Simulation summary

Within r2SCAN, monoclinic Cs₂KRh(CN)₆ in P2₁/c is found to have a nearest neighbours (C–N) of 1.16 Å, a nearest neighbours (Rh–C) of 2.00 Å, a nearest neighbours (K–N) of 2.81 Å and a nearest neighbours (Cs–N) of 3.22 Å.